[DFT (PBEsol)] B₂MoV (P-1): density of electronic states g(E) within roughly 0.4 eV on either side of the Fermi level = 0.453 states/eV per atom, energy relative to the ordered Amm2 structure = 15.21 meV/atom
[rVV10] fcc argon (Fm-3m): volume per atom = 34.6 Å3/atom
[DFT (PBEsol)] Cs₂S₄SrZn₂ (C2/m): volume per atom = 27.1 Å3/atom
[r2SCAN meta-GGA] BiO₆SbSr₂ (R-3): effective mass of electrons = 0.47 m0
[r2SCAN meta-GGA] Cd₂LiScTe₄ (I-42m): bulk modulus B = 32 GPa
[AM05] C₂Hf₄MoN₃ (I4mm): density of electronic states g(E) within roughly 0.2 eV on either side of the Fermi level = 0.368 states/eV per atom
[TASK] Na2MnSnSe4 (I-4): threshold energy for strong absorption (10 per micrometer) = 3.393 eV, spectral reflectance at 589 nm = 17.58 %, n(589 nm) = 2.444, k at 589 nm = 0.029, n(193 nm) = 2.041, k at 193 nm = 1.176
[HSE06 hybrid DFT] PdF2-type NiF2 (Pa-3), spins up-up-down-down: total magnetic moment per atom = 0.00 Bohr magnetons per atom
[DFT (PBEsol)] CaIn₂ (P6₃/mmc), +3% biaxial strain in the (11-20) plane: volume per atom = 27.3 Å3/atom
[MACE-MPA-0 (machine-learned potential)] Cu₂S₂TeTi (Imm2): softest optical mode frequency at q = 0 (negative if unstable) = 47.49 cm-1
[mTASK] InGaAl4Bi4P2 (Cm): threshold energy for strong absorption (10 per micrometer) = 2.303 eV, spectral reflectance at 589 nm = 31.34 %, n(589 nm) = 3.512, k at 589 nm = 0.322, n(193 nm) = 1.438, k at 193 nm = 2.569
[PET-OMat-S+D3(BJ) (machine-learned potential)] AuBrI₃Sc (P1): VRH shear modulus G = 4.52 GPa, E_VRH = 11.54 GPa, ν_VRH = 0.278
[r2SCAN meta-GGA] Cr₂HfN (Immm): density ρ = 9.124 g/cm³, average nearest-neighbor distance = 2.014 Å, lattice parameter a = 4.255 Å, unit cell dimension b = 5.896 Å, unit-cell edge length c = 8.604 Å
[DD-RSH-CAM] Ca₂SnO₄ (calcium orthostannate) (I4/mmm): calculated lowest direct band-gap energy E_dir = 6.366 eV [measured: Ca2SnO4 (Pbam): band gap = 5.05 eV]
[r2SCAN meta-GGA] Nb₅SSe₃ (Cm): average Nb-site bond length (first coordination sphere) = 2.738 Å
[PET-OMat-S (machine-learned potential)] LaOs2In2B (P4/mmm): elastic stiffness c44 = 69.67 GPa, ν_VRH = 0.241, isotropic aggregate VP = 4.685 km s⁻¹, isotropic aggregate VS = 2.736 km s⁻¹, θD^el = 338.1 K
[LAK] Se₂TeZn₃ (I-4m2): enthalpy of formation = -0.79 eV/atom
[DFT (PBEsol)] Al₂C₂Ta (P6₃/mmc): enthalpy of formation = -0.20 eV/atom
[HSE06 hybrid DFT] C₆N₆Na₂Pt (P-31m): lattice parameter a = 6.691 Å, unit-cell edge length c = 6.728 Å, density ρ = 2.528 g/cm³, average nearest-neighbor distance = 1.398 Å, minimum first-shell coordination distance d_min of C = 1.155 Å, maximum first-shell C–neighbour separation r_max = 1.155 Å
[HSE06 hybrid DFT] ordered AgCd₀.₅Zn₁.₅GaS₄ (P1), -3% uniaxial strain along [010]: calculated lowest direct band-gap energy E_dir = 2.659 eV
[HSE06+D3(BJ)] In₂S₂Se₃Zn₂ (P-3m1): calculated energy gap = 1.34 eV
[DFT (PBEsol)] FeIr2Al4 (I4/mmm): elastic stiffness c33 = 323.2 GPa, elastic stiffness c44 = 115.1 GPa, ν_VRH = 0.265, isotropic aggregate VP = 6.000 km s⁻¹, isotropic aggregate VS = 3.395 km s⁻¹, θD^el = 463.5 K
[PET-OMAD-S (machine-learned potential)] BrClH₄Hg₂N₂ (Pmm2), +1.2% biaxial strain in the (001) plane: strain energy = 0.541 meV/atom, mean in-plane stress σ∥ (positive = tensile) = 0.439 GPa
[r2SCAN meta-GGA] CuCoSnTe4 (Imma): volume per atom = 26.2 Å3/atom
[DFT-LDA] F₆SbTl (R-3) (remark: doubtful): hole conductivity effective mass (directional harmonic mean) = 8.372 m0
[vdW-DF2] trigonal selenium, +4.5% uniaxial strain along [11-20] (remark: doubtful): hole conductivity effective mass (directional harmonic mean) = 0.467 m0 [measured: unstrained Se (trigonal, P3121): hole mass = 1.4 m_e (density-of-states)]
[DFT-LDA] NbMoSi2C4 (P3m1): volume per atom = 11.7 Å3/atom
[r2SCAN meta-GGA] ScTaO4 (P21): minimum first-shell coordination distance d_min of O = 1.950 Å, maximum first-shell O–neighbour separation r_max = 2.282 Å
[r2SCAN meta-GGA] Ba₂LaO₆Ta (R-3), -1% biaxial strain in the (11-20) plane: volume per atom = 16.0 Å3/atom
[DFT (PBEsol)] CsI₅In₄ (R-3m): θD^el = 110.3 K
[r2SCAN meta-GGA] In₂LuMgPd₄ (R-3m), +0.75% uniaxial strain along [0001]: density of electronic states g(E) within roughly 0.2 eV on either side of the Fermi level = 0.354 states/eV per atom, strain energy = 0.476 meV/atom, uniaxial stress (tension positive) = 1.114 GPa
[HSE06 hybrid DFT] SrMn2Te3 (P-3m1) (remark: not the ground state): total magnetic moment per atom = 1.67 Bohr magnetons per atom